First-principles data

compound; space group; method; valence spin splitting [meV]; valence spin splitting coefficient α [eV Å]; conduction spin splitting [meV]; conduction spin splitting coefficient α [eV Å]
monoclinic La₄O₃N₂; C2/m; r²SCAN + spin-orbit coupling; 0.00; 0.00; 0.00; 0.00
triclinic C₉H₇CrNO₃; P1̄; r²SCAN + spin-orbit coupling; 0.00; 0.00; 0.00; 0.00
tetragonal FrTlTe₂; I4/mcm; r²SCAN + spin-orbit coupling; 0.00; 0.00; 0.00; 0.00
CdScNpO6; P-31c; r²SCAN + spin-orbit coupling; 0.00; 0.00; 0.00; 0.00